Q: What does DFT (PBEsol) give for the (001) surface plane of orthorhombic Mo2WSi6 (C222) (t_film = 13.2 Å)?
A: The average nearest-neighbor distance ⟨dNN⟩ is 2.504 angstrom, the height difference between the highest and lowest nuclei in the film is 11.03 angstrom and the minimum interatomic distance is 2.428 angstrom.

Q: What does DFT (PBE) give for the (10-10) surface plane of trigonal Ga2AlIn3P3As3 (P31m) (t_film = 6.2 Å)?
A: The average nearest-neighbor distance ⟨dNN⟩ is 2.452 angstrom, the height difference between the highest and lowest nuclei in the film is 4.830 angstrom and the minimum interatomic distance is 2.350 angstrom.

Task: estimate the DFT (PBE) result for a freestanding sheet of ZnBe3Si4C4S4.
Answer: average nearest-neighbor distance ⟨dNN⟩ 1.910 angstrom, vertical distance between the top and bottom atoms 3.298 angstrom, lattice parameter along the a axis 6.600 angstrom, average bond length from Be to its 3 closest atoms 1.866 angstrom and average bond length from Zn to its 3 closest atoms 2.061 angstrom

Q: What does DFT (PBEsol) give for the (11-20) surface plane of trigonal NbSi2C3 (P3m1) (t_film = 6.3 Å)?
A: The average nearest-neighbor distance ⟨dNN⟩ is 1.857 angstrom, the height difference between the highest and lowest nuclei in the film is 4.845 angstrom and the minimum interatomic distance is 1.785 angstrom.

Task: estimate the DFT (PBEsol) result for the (11-20) surface of NiSe (R3m) (14.8 Å film).
Answer: average nearest-neighbor distance ⟨dNN⟩ 2.326 angstrom, height difference between the highest and lowest nuclei in the film 13.34 angstrom and minimum interatomic distance 2.294 angstrom

Q: What does DFT (PBE) give for the (010) surface plane of orthorhombic ordered W0.5Mo0.5Si2 (Cmmm) (t_film = 15.7 Å)?
A: The average nearest-neighbor distance ⟨dNN⟩ is 2.575 angstrom, the height difference between the highest and lowest nuclei in the film is 14.25 angstrom and the minimum interatomic distance is 2.519 angstrom.

Q: What does DFT (PBE) give for the (100) surface plane of orthorhombic PtTiSi2 (Pmn21) (t_film = 4.0 Å)?
A: The average nearest-neighbor distance ⟨dNN⟩ is 2.463 angstrom, the height difference between the highest and lowest nuclei in the film is 2.292 angstrom and the minimum interatomic distance is 2.425 angstrom.

Task: estimate the DFT (PBE) result for the (110) surface plane of cubic aluminium phosphide (t_film = 5.8 Å).
Answer: average nearest-neighbor distance ⟨dNN⟩ 2.356 angstrom, height difference between the highest and lowest nuclei in the film 4.263 angstrom and minimum interatomic distance 2.337 angstrom

Q: What does DFT (PBEsol) give for the (11-20) surface plane of trigonal Al2GaP3 (P3m1) (t_film = 3.9 Å)?
A: The average nearest-neighbor distance ⟨dNN⟩ is 2.288 angstrom, the height difference between the highest and lowest nuclei in the film is 2.334 angstrom and the minimum interatomic distance is 2.282 angstrom.

Q: What does DFT (PBEsol) give for the (110) surface plane of cubic ErAs (erbium arsenide) (Fm-3m) (t_film = 4.0 Å) (remark: not the ground state)?
A: The average nearest-neighbor distance ⟨dNN⟩ is 2.759 angstrom, the height difference between the highest and lowest nuclei in the film is 2.300 angstrom and the minimum interatomic distance is 2.759 angstrom.

Q: What does DFT (PBEsol) give for the (11-20) surface of SrAl2Si2 (P-3m1) (12.5 Å film)?
A: The average nearest-neighbor distance ⟨dNN⟩ is 2.611 angstrom, the height difference between the highest and lowest nuclei in the film is 10.69 angstrom and the minimum interatomic distance is 2.438 angstrom.

Q: What does DFT (PBE) give for the (11-20) surface of TiHfCN (R3m) (4.7 Å film)?
A: The average nearest-neighbor distance ⟨dNN⟩ is 2.104 angstrom, the height difference between the highest and lowest nuclei in the film is 3.242 angstrom and the minimum interatomic distance is 2.068 angstrom.

Task: estimate the DFT (PBE) result for the (010) surface of Ta2WMo2 (Cm) (6.8 Å film).
Answer: average nearest-neighbor distance ⟨dNN⟩ 2.705 angstrom, height difference between the highest and lowest nuclei in the film 4.573 angstrom and minimum interatomic distance 2.675 angstrom

Q: What does DFT (PBEsol) give for the (11-20) surface plane of trigonal SiC2 (silicon dicarbide) (P-3m1) (t_film = 5.8 Å)?
A: The average nearest-neighbor distance ⟨dNN⟩ is 1.572 angstrom, the height difference between the highest and lowest nuclei in the film is 4.437 angstrom and the minimum interatomic distance is 1.426 angstrom.

Q: What does r2SCAN meta-GGA give for the (100) surface of LaNi2P2 (I4/mmm) (7.9 Å film)?
A: The average nearest-neighbor distance ⟨dNN⟩ is 2.343 angstrom, the height difference between the highest and lowest nuclei in the film is 6.149 angstrom and the minimum interatomic distance is 2.159 angstrom.

Q: What does DFT (PBEsol) give for the (010) surface of GeSiO4 (Pc) (5.1 Å film)?
A: The average nearest-neighbor distance ⟨dNN⟩ is 1.652 angstrom, the height difference between the highest and lowest nuclei in the film is 2.841 angstrom and the minimum interatomic distance is 1.613 angstrom.

Task: estimate the DFT (PBE) result for the (110) surface plane of monoclinic Bi2In2Ni3 (C2/m) (t_film = 8.0 Å).
Answer: average nearest-neighbor distance ⟨dNN⟩ 2.631 angstrom, height difference between the highest and lowest nuclei in the film 7.188 angstrom and minimum interatomic distance 2.574 angstrom

Task: estimate the DFT (PBEsol) result for a (001) thin film of Cr (chromium metal) (~10 Å thick, outermost Cr replaced by Fe) (remark: doubtful).
Answer: average nearest-neighbor distance ⟨dNN⟩ 2.392 angstrom, vertical distance between the top and bottom atoms 8.201 angstrom and substituent–host nearest-neighbor distance in the film 2.359 angstrom

Task: estimate the r2SCAN meta-GGA result for the (010) surface plane of monoclinic CaBAs (C2/m) (t_film = 3.6 Å).
Answer: average nearest-neighbor distance ⟨dNN⟩ 2.193 angstrom, height difference between the highest and lowest nuclei in the film 2.351 angstrom and minimum interatomic distance 1.584 angstrom

Task: estimate the DFT (PBE) result for the (11-20) surface plane of trigonal MoSi3C4 (P3m1) (t_film = 7.8 Å).
Answer: average nearest-neighbor distance ⟨dNN⟩ 1.857 angstrom, height difference between the highest and lowest nuclei in the film 6.526 angstrom and minimum interatomic distance 1.762 angstrom

Q: What does DFT (PBE) give for the (010) surface plane of orthorhombic ordered Hf0.8Zr0.2N (Immm) (t_film = 4.5 Å)?
A: The average nearest-neighbor distance ⟨dNN⟩ is 2.235 angstrom, the height difference between the highest and lowest nuclei in the film is 2.468 angstrom and the minimum interatomic distance is 2.200 angstrom.

Q: What does DFT (PBE) give for the (11-20) surface plane of rhombohedral WSiC2 (R3m) (t_film = 6.2 Å)?
A: The average nearest-neighbor distance ⟨dNN⟩ is 1.884 angstrom, the height difference between the highest and lowest nuclei in the film is 4.898 angstrom and the minimum interatomic distance is 1.806 angstrom.

Task: estimate the DFT (PBEsol) result for the (010) surface plane of monoclinic ordered Al0.75Ga0.25P (Cm) (t_film = 7.7 Å).
Answer: average nearest-neighbor distance ⟨dNN⟩ 2.324 angstrom, height difference between the highest and lowest nuclei in the film 6.184 angstrom and minimum interatomic distance 2.295 angstrom

Q: What does DFT (PBEsol) give for the (001) surface plane of osbornite (titanium mononitride) (t_film = 10.5 Å)?
A: The average nearest-neighbor distance ⟨dNN⟩ is 2.060 angstrom, the height difference between the highest and lowest nuclei in the film is 8.542 angstrom and the minimum interatomic distance is 1.993 angstrom.